First-principles data

We ran transition-state theory on HSE06-D3(BJ)//r2SCAN+rVV10 on H2 adsorbed on Si(100)-(2×1), with one H on each dimer atom, carrying the product of Mo(C6H6)2 → Mo(C6H6)* + C6H6 (1.18 nm² cell) (remark: not checked against measurements; a bond of the adsorbed molecule is much longer than in the gas; the precursor's own reaction is doubtful) and found that its E$_a$(molecular desorption, 250 °C) in the Arrhenius rate law is 0.76 eV, its lg(k$_{des}$/s⁻¹), molecular desorption, T = 150 °C is 6.5, its lg(k$_{des}$/s⁻¹), molecular desorption, T = 250 °C is 8.3, its lg(k$_{des}$/s⁻¹), molecular desorption, T = 350 °C is 9.4 and its lg(k$_{des}$/s⁻¹), molecular desorption, T = 450 °C is 10.3.
We ran transition-state theory on r2SCAN+rVV10 on bis(cyclopentadienyl)dimethylhafnium adsorbed on a full inhibitor layer of butanal (bound by butanal → C4H7O* + ½ H2; 3.8 per nm²), less one molecule per cell, on bare Ru(0001) surface (slab cell with a surface area of 1.57 nm²) (remark: not checked against measurements; the inhibitors move aside, over an unknown barrier; with estimated vibrations) and found that its E$_a$(molecular desorption, 250 °C) in the Arrhenius rate law is 0.90 eV, its log10 of the frequency factor for molecular desorption in s⁻¹ at 250 °C is 17.8, its lg(k$_{des}$/s⁻¹), molecular desorption, T = 150 °C is 7.0, its lg(k$_{des}$/s⁻¹), molecular desorption, T = 250 °C is 9.1 and its lg(k$_{des}$/s⁻¹), molecular desorption, T = 350 °C is 10.5.
When (1,3-cyclohexadiene)(methylcyclopentadienyl)iridium adsorbed on amorphous Si3N4 with 4.3 NH2 and 4.3 NH per nm² (1.16 nm² cell) is calculated with transition-state theory on r2SCAN+rVV10 (remark: not checked against measurements; one patch of a glass that a learned potential made; the slab has a lower form), the E$_a$(molecular desorption, 250 °C) in the Arrhenius rate law is 0.83 eV, the log10 of the frequency factor for molecular desorption in s⁻¹ at 250 °C is 18.2, the lg(k$_{des}$/s⁻¹), molecular desorption, T = 150 °C is 8.3, the lg(k$_{des}$/s⁻¹), molecular desorption, T = 250 °C is 10.2, the lg(k$_{des}$/s⁻¹), molecular desorption, T = 350 °C is 11.4 and the lg(k$_{des}$/s⁻¹), molecular desorption, T = 450 °C is 12.3.
We ran transition-state theory on HSE06-D3(BJ)//r2SCAN+rVV10 on Hf(NO3)4 adsorbed on a full inhibitor layer of (dimethylamino)trimethylsilane (bound by SiMe3(NMe2) + H* → SiC3H9* + C2H7N; 2.5 per nm²) on amorphous HfO$_2$ surface bearing 6.7 OH groups per nm² (slab cell with a surface area of 1.19 nm²) (remark: not checked against measurements; it binds more strongly between the inhibitors; one patch of a glass that a learned potential made; rates may be too high at low temperature; with estimated vibrations) and found that its E$_a$(molecular desorption, 250 °C) in the Arrhenius rate law is 0.57 eV, its lg(k$_{des}$/s⁻¹), molecular desorption, T = 150 °C is 10.8, its lg(k$_{des}$/s⁻¹), molecular desorption, T = 250 °C is 12.1 and its lg(k$_{des}$/s⁻¹), molecular desorption, T = 350 °C is 13.0.